First-principles data

amorphous SiO$_2$ with 4.1 OH/nm², RuO4 adsorbed on a full inhibitor layer of 1,2,4-triazole (bound by triazole + OH* → C2H2N3* + H2O; 3.4 per nm²), less one molecule per cell,, cell footprint 1.45 nm² by transition-state theory on rev-vdW-DF2//r2SCAN+rVV10 (remark: not checked against measurements; one patch of a glass that a learned potential made; the slab has a lower form; with estimated vibrations) => Arrhenius activation energy of molecular desorption (250 °C) 0.28 eV, log10 of the rate constant of molecular desorption in s⁻¹ (150 °C) 12.0, log10 of the rate constant of molecular desorption in s⁻¹ (250 °C) 12.7, log10 of the rate constant of molecular desorption in s⁻¹ (350 °C) 13.1
amorphous Si$_3$N$_4$ film surface with NH$_2$ and NH site densities of 4.3 and 4.3 nm⁻², respectively, HfCl4 adsorbed on a full inhibitor layer of 2,2,6,6-tetramethyl-3,5-heptanedione (enol) (bound by Hthd + NH2* → C11H19O2* + NH3; 1.7 per nm²), less one molecule per cell,, cell footprint 1.16 nm² by transition-state theory on HSE06-D3(BJ)//r2SCAN+rVV10 (remark: not checked against measurements; one patch of a glass that a learned potential made; the reference layer relaxed to a lower form; the slab has a lower form; with estimated vibrations) => Arrhenius activation energy of molecular desorption (250 °C) 2.20 eV, log10 of the rate constant of molecular desorption in s⁻¹ (150 °C) -8.2, log10 of the rate constant of molecular desorption in s⁻¹ (250 °C) -3.2, log10 of the rate constant of molecular desorption in s⁻¹ (350 °C) 0.2
pristine W(110), (tert-butylimido)tris(dimethylamido)tantalum adsorbed, cell footprint 1.13 nm² by transition-state theory on rev-vdW-DF2//r2SCAN+rVV10 (remark: this method missed its lab check on desorption) => Arrhenius activation energy of molecular desorption (250 °C) 3.98 eV, log10 of the rate constant of molecular desorption in s⁻¹ (150 °C) -23.5, log10 of the rate constant of molecular desorption in s⁻¹ (250 °C) -14.4, log10 of the rate constant of molecular desorption in s⁻¹ (350 °C) -8.2, log10 of the rate constant of molecular desorption in s⁻¹ (450 °C) -3.8